Computed values

According to GGA-PBEsol, C₄Ge₂PbSi₃Sn₂ (P1, #1) has a density of states N(E) averaged over approximately EF ± 0.4 eV of 0.242 states/eV per atom.